First-principles data

Crystal, Case, Functional, Remark, Result
uncoated RuO2(110) substrate, "ordered monolayer of the carboxylic acid C13H26O2 (R-COOH → RCOO* + H*, R = dodecyl, H* on a surface anion), 5.1 × 10¹⁴ molecules/cm², 2 per cell", optB88-vdW on rev-vdW-DF2 geometries, "not checked against measurements; r2SCAN+rVV10's magnetism here may be an artefact; not every molecule is bonded to the surface; protons moved, so the layer isn't quite the equation's product; without spin, though the layer may be magnetic", grafting energy per molecule from the vapour onto the ungrafted surface (favourable when negative) -3.26 eV
"H/Ge(111) (1 ML, on-top sites)", "ordered monolayer of the alkene C20H40 (Ge-H* + R-CH=CH2 → Ge-CH2CH2R*, R = octadecyl), 3.61 × 10¹⁴ molecules/cm², 1 per cell", optB88-vdW on rev-vdW-DF2 geometries, not checked against measurements, grafting energy per molecule from the vapour onto the ungrafted surface (favourable when negative) -3.46 eV
Ni(111) (clean surface), "ordered monolayer of the carboxylic acid C13H26O2 (R-COOH → RCOO* + ½ H2, R = dodecyl), 5.5 × 10¹⁴ molecules/cm², 2 per cell", r²SCAN+rVV10 on rev-vdW-DF2 geometries, not checked against measurements, grafting energy per molecule from the vapour onto the ungrafted surface (favourable when negative) -2.11 eV; work function Φ of the uncoated substrate 5.02 eV
uncoated GaN(10-10) substrate, "ordered monolayer of the phosphonic acid C8H19O3P (R-PO(OH)2 → RPO3H* + H*, R = octyl, H* on a surface anion), 3.04 × 10¹⁴ molecules/cm², 1 per cell", rev-vdW-DF2, "not checked against measurements; protons moved, so the layer isn't quite the equation's product", grafting energy per molecule from the vapour onto the ungrafted surface (favourable when negative) -5.69 eV; reaction energy per unit area relative to the uncoated surface and gas-phase molecules (negative = favorable) -17.3 eV/nm²
"bare tetragonal SrTiO3(001), TiO2-ended", "ordered monolayer of the sulfonic acid C8H18O3S (R-SO3H → RSO3* + H*, R = octyl, H* on a surface anion), 4.95 molecules per nm², 3 per cell", r²SCAN+rVV10 on rev-vdW-DF2 geometries, not checked against measurements, grafting energy per molecule from the vapour onto the ungrafted surface (favourable when negative) -2.90 eV
bare (1-102) surface of α-Al2O3, "ordered monolayer of the amine C10H6F17N (R-NH2 → RNH2*, R = 1H,1H,2H,2H-perfluorodecyl), 2.74 × 10¹⁴ molecules/cm², 2 per cell", r²SCAN+rVV10 on rev-vdW-DF2 geometries, not checked against measurements, grafting energy per molecule from the vapour onto the ungrafted surface (favourable when negative) -2.70 eV
uncoated rutile-phase SnO2(110), "ordered monolayer of the carboxylic acid C7HF5O2 (R-COOH → RCOO* + H*, R = pentafluorophenyl, H* on a surface anion), 3.11 × 10¹⁴ molecules/cm², 2 per cell", r²SCAN+rVV10 on rev-vdW-DF2 geometries, not checked against measurements; sensitive to the slab's thickness, grafting energy per molecule from the vapour onto the ungrafted surface (favourable when negative) -3.08 eV
bare Ta(110), "ordered monolayer of the sulfonic acid C18H38O3S (R-SO3H → RSO3* + ½ H2, R = octadecyl), 3.72 molecules per nm², 2 per cell", BEEF-vdW on rev-vdW-DF2 geometries, not checked against measurements, grafting energy per molecule from the vapour onto the ungrafted surface (favourable when negative) -3.48 eV; work function Φ of the uncoated substrate 5.00 eV
"OH-terminated 4H-SiC(0001), one OH per outermost Si atom", "ordered monolayer of the aminosilane C10H12F5NSi (O-H* + R-SiMe2(NMe2) → O-SiMe2R* + HNMe2, R = pentafluorophenyl), 2.44 × 10¹⁴ molecules/cm², 1 per cell", r²SCAN+rVV10 on rev-vdW-DF2 geometries, not checked against measurements; on the hexagonally stacked one of this polytype's two terraces, grafting energy per molecule from the vapour onto the ungrafted surface (favourable when negative) 0.13 eV
diamond(111) surface whose top C atoms each carry one H, "ordered monolayer of the alkyne C12H5F17 (C-H* + R-C≡CH → C-CH=CHR*, R = 1H,1H,2H,2H-perfluorodecyl), 2.61 × 10¹⁴ molecules/cm², 1 per cell", r²SCAN+rVV10 on rev-vdW-DF2 geometries, not checked against measurements, grafting energy per molecule from the vapour onto the ungrafted surface (favourable when negative) -1.96 eV
bare monoclinic ZrO2(-111) substrate, "ordered monolayer of the alcohol C10H5F17O (R-OH → RO* + H*, R = 1H,1H,2H,2H-perfluorodecyl, H* on a surface anion), 3.38 × 10¹⁴ molecules/cm², 3 per cell", rev-vdW-DF2, "not checked against measurements; protons moved, so the layer isn't quite the equation's product", grafting energy per molecule from the vapour onto the ungrafted surface (favourable when negative) -1.91 eV; reaction energy per unit area relative to the uncoated surface and gas-phase molecules (negative = favorable) -6.5 eV/nm²
bare NiAl(110), "ordered monolayer of the carboxylic acid C12H24O3 (R-COOH → RCOO* + ½ H2, R = 11-hydroxyundecyl), 4.33 molecules per nm², 1 per cell", BEEF-vdW on rev-vdW-DF2 geometries, not checked against measurements, grafting energy per molecule from the vapour onto the ungrafted surface (favourable when negative) -2.20 eV; work function Φ of the uncoated substrate 4.93 eV
bare rutile GeO2(110), "ordered monolayer of the amine C8H19N (R-NH2 → RNH2*, R = octyl), 3.74 molecules per nm², 2 per cell", r²SCAN+rVV10 on rev-vdW-DF2 geometries, not checked against measurements; sensitive to the slab's thickness, grafting energy per molecule from the vapour onto the ungrafted surface (favourable when negative) -2.32 eV
bare AlN(10-10), "ordered monolayer of the amine C10H6F17N (R-NH2 → RNH2*, R = 1H,1H,2H,2H-perfluorodecyl), 3.24 molecules per nm², 1 per cell", BEEF-vdW on rev-vdW-DF2 geometries, "not checked against measurements; protons moved, so the layer isn't quite the equation's product", grafting energy per molecule from the vapour onto the ungrafted surface (favourable when negative) -3.19 eV
Mo(110) (clean surface), "ordered monolayer of the thiol C11H25NS (R-SH → RS* + ½ H2, R = 11-aminoundecyl), 3.58 × 10¹⁴ molecules/cm², 1 per cell", BEEF-vdW on rev-vdW-DF2 geometries, not checked against measurements, grafting energy per molecule from the vapour onto the ungrafted surface (favourable when negative) -3.05 eV; work function Φ of the uncoated substrate 4.79 eV
bare rutile TiO2(110), "ordered monolayer of the phosphonic acid C10H6F17O3P (R-PO(OH)2 → RPO3H* + H*, R = 1H,1H,2H,2H-perfluorodecyl, H* on a surface anion), 2.09 molecules per nm², 2 per cell", r²SCAN+rVV10 on rev-vdW-DF2 geometries, not checked against measurements; sensitive to the slab's thickness, grafting energy per molecule from the vapour onto the ungrafted surface (favourable when negative) -3.75 eV